{"formula": "Ba3Ga3NbSi2O14", "sg": "P321", "xc": "r2SCAN meta-GGA", "remark": "signs depend on the cell's orientation", "second-harmonic coefficient (d11) [pm/V]": -1.29}
{"formula": "V2O5", "sg": "Cc", "xc": "r2SCAN meta-GGA", "remark": "signs depend on the cell's orientation", "second-harmonic coefficient (d11) [pm/V]": 25.1, "second-harmonic coefficient (d33) [pm/V]": 18.8, "second-harmonic coefficient (d13) [pm/V]": -6.27, "second-harmonic coefficient (d12) [pm/V]": 4.74, "second-harmonic coefficient (d32) [pm/V]": 3.89, "second-harmonic coefficient (d31) [pm/V]": 3.84}
{"formula": "Bi2CrO6", "sg": "Aea2", "xc": "r2SCAN meta-GGA", "remark": "signs depend on the cell's orientation", "second-harmonic coefficient (d33) [pm/V]": 8.31, "second-harmonic coefficient (d32) [pm/V]": 7.34, "second-harmonic coefficient (d31) [pm/V]": 0.17}
{"formula": "Na2PtSe2", "sg": "Cmc21", "xc": "r2SCAN meta-GGA", "remark": "signs depend on the cell's orientation", "second-harmonic coefficient (d31) [pm/V]": 39.9, "second-harmonic coefficient (d33) [pm/V]": 14.2, "second-harmonic coefficient (d32) [pm/V]": -1.12}
{"formula": "MgCdSeS", "sg": "R3m", "xc": "r2SCAN meta-GGA", "remark": "signs depend on the cell's orientation", "second-harmonic coefficient (d33) [pm/V]": -12.0, "second-harmonic coefficient (d22) [pm/V]": 7.58, "second-harmonic coefficient (d31) [pm/V]": 2.49}
{"formula": "Cu3NbTe2S2", "sg": "Cmm2", "xc": "r2SCAN meta-GGA", "remark": "signs depend on the cell's orientation", "second-harmonic coefficient (d31) [pm/V]": 28.6, "second-harmonic coefficient (d33) [pm/V]": -24.1, "second-harmonic coefficient (d32) [pm/V]": -6.93}
{"formula": "Ge2SeS3", "sg": "Cm", "xc": "r2SCAN meta-GGA", "remark": "signs depend on the cell's orientation", "second-harmonic coefficient (d32) [pm/V]": 2.56, "second-harmonic coefficient (d11) [pm/V]": 1.94, "second-harmonic coefficient (d13) [pm/V]": 0.88, "second-harmonic coefficient (d12) [pm/V]": 0.61, "second-harmonic coefficient (d31) [pm/V]": 0.41, "second-harmonic coefficient (d33) [pm/V]": 0.36}
{"formula": "GeSiO4", "sg": "P3121", "xc": "r2SCAN meta-GGA", "remark": "signs depend on the cell's orientation", "second-harmonic coefficient (d11) [pm/V]": 0.92}